DFT results

[HSE06 hybrid DFT] orthorhombic aluminium molybdate: formation energy = -2.31 eV/atom
[r2SCAN+rVV10] MgTbSb in P4/nmm: formation energy = -0.79 eV/atom
[r2SCAN+rVV10] RhZrLa in P4/nmm: formation energy = -0.61 eV/atom
[r2SCAN+rVV10] SiC₆As₂H₁₈Cl₄ in P2₁/c: formation energy = -0.37 eV/atom
[r2SCAN meta-GGA] CrB-type SrGe in Cmcm: formation energy = -0.72 eV/atom
[r2SCAN meta-GGA] TaNi7 in P-6m2: formation energy = -0.09 eV/atom
[DFT (PBEsol)] Ru₃Mo in P6₃/mmc: formation energy = -0.05 eV/atom
[r2SCAN+U] TiMnLu₂O₆ in P2₁/c: formation energy = -3.38 eV/atom
[r2SCAN+rVV10] InBiTe in Pnma: formation energy = -0.28 eV/atom
[r2SCAN meta-GGA] IrTiZr in P4/nmm: formation energy = -0.68 eV/atom
[r2SCAN meta-GGA] Rh₃Hf₅ in P6₃/mcm: formation energy = -0.68 eV/atom
[r2SCANh] WTi₁₅Pb₁₆O₄₈ in Fm3̄m: formation energy = -2.47 eV/atom